DFT results

crystal	case	functional	remark	result
adsorbate-free Si(100) with buckled Si-Si dimers in a p(2×2) arrangement	surface Si atom (bonded to 3 Si, and to Cl and Mo of the adsorbate; 0.4 Å below the adsorbate-free surface's top heavy atom) beside reacted MoCl5 (split into Cl3Mo (on Si) and 2 × Cl (on Si)), adsorbate coverage of 0.85 per nm²	r2SCAN ΔSCF on r2SCAN+rVV10 geometries	its lab check passed, but had no case like this; other products may be lower	Si 2p3/2 core-level binding energy (CLBE, from the surface's pre-adsorption vacuum level, aligned to one measured peak) 104.86 eV; Si 2p3/2 relative binding energy (substrate line set to zero) 0.62 eV; initial-state contribution to the Si 2p3/2 core-level shift relative to the substrate peak 0.64 eV; ΔBE_final(Si 2p3/2) vs. substrate peak -0.02 eV
bare Cu(100)	Si atom (bonded to 4 H, and to 2 Cu of the surface) of intact adsorbed SiH4, coverage 0.99 per nm²	r2SCAN ΔSCF on r2SCAN+rVV10 geometries	its lab check passed, but had no case like this; at best metastable, as a reacted form is lower	binding energy of the Si 2p3/2 photoemission line (zero at the Fermi level, calibrated using one measured line) 100.11 eV
amorphous Si3N4 terminated with 4.3 F and 4.3 NH per nm²	surface Si atom (bonded to 3 N, and to O of the adsorbate; 2.1 Å below the adsorbate-free surface's top heavy atom) beside reacted O2 (split into O (on N) and O (on Si)), adsorbate coverage of 0.86 per nm²	HSE06 ΔSCF on r2SCAN+rVV10 geometries	its lab check passed, but had no case like this; one small patch, and a learned potential made the glass; the surface is metastable, as it has a lower form; other products may be lower	Si 2p3/2 core-level binding energy (CLBE, from the surface's pre-adsorption vacuum level, aligned to one measured peak) 106.79 eV; Si 2p3/2 relative binding energy (substrate line set to zero) -0.30 eV
(2×2)-O/Ru(0001) (0.25 ML, hcp hollow)	Si atom (bonded to O and 3 C) of intact adsorbed SiMe3(OH), adsorbate coverage of 0.99 per nm²	r2SCAN ΔSCF on r2SCAN+rVV10 geometries	its lab check passed, but had no case like this; the hole is probably overscreened in this small cell	binding energy of the Si 2p3/2 photoemission line (zero at the Fermi level, calibrated using one measured line) 101.11 eV
clean In0.5Ga0.5As(110)	Si atom (in Cl5Si2; bonded to 2 Cl and Si, and to As of the surface) of reacted Si2Cl6 (split into Cl5Si2 (on As) and Cl (on Ga)), adsorbate coverage of 0.69 per nm²	r2SCAN ΔSCF on r2SCAN+rVV10 geometries	its lab check passed, but had no case like this; the alloy is an ordered stand-in; other products may be lower	Si 2p3/2 core-level binding energy (CLBE, from the surface's pre-adsorption vacuum level, aligned to one measured peak) 106.89 eV
clean monoclinic HfO2(001) slab	Si atom (bonded to 3 H and Si) of intact adsorbed Si2H6, adsorbate coverage of 0.95 per nm²	r2SCAN ΔSCF on r2SCAN+rVV10 geometries	its lab check passed, but had no case like this; the surface is metastable, as it has a lower form; at best metastable, as a reacted form is lower; a bond of the surface opens	Si 2p3/2 core-level binding energy (CLBE, from the surface's pre-adsorption vacuum level, aligned to one measured peak) 106.13 eV
hydroxylated m-ZrO2(-111) at a bridging OH coverage of 4.5 nm⁻²	Si atom (bonded to 3 Cl and Si) of intact adsorbed Si2Cl6, adsorbate coverage of 0.75 per nm²	r2SCAN ΔSCF on r2SCAN+rVV10 geometries	its lab check passed, but had no case like this; partly dissociated, with a bond stretched by over 18%; a bond of the surface opens	Si 2p3/2 core-level binding energy (CLBE, from the surface's pre-adsorption vacuum level, aligned to one measured peak) 106.68 eV
clean C54-TiSi2(001)	Si atom (bonded to H and 3 N) of intact adsorbed SiH(NMe2)3, adsorbate coverage of 0.64 per nm²	r2SCAN ΔSCF on r2SCAN+rVV10 geometries	its lab check passed, but had no case like this; the thin slab distorts; the surface is metastable, as it has a lower form; the hole is probably overscreened in this small cell	binding energy of the Si 2p3/2 photoemission line (zero at the Fermi level, calibrated using one measured line) 102.03 eV; Si 2p3/2 relative binding energy (substrate line set to zero) 3.06 eV; ΔBE_final(Si 2p3/2) vs. substrate peak 1.76 eV